| compound | space group | method | result |
|---|---|---|---|
| BaAl₄O₇ | C2/c, no. 15 | DFT (r2SCAN) | bulk modulus 108 GPa |
| Y₃CoO₆ | R3̄, no. 148 | DFT (r2SCAN) | shear modulus 62 GPa; Young's modulus 165 GPa |
| CuCd₂GaSe₄ | I4̄2m, no. 121 | DFT (r2SCAN) | net magnetic moment 0.00 μB/atom |
| TiTaSbO₆ | Cc, no. 9 | r2SCANh | static dielectric constant 38.8 |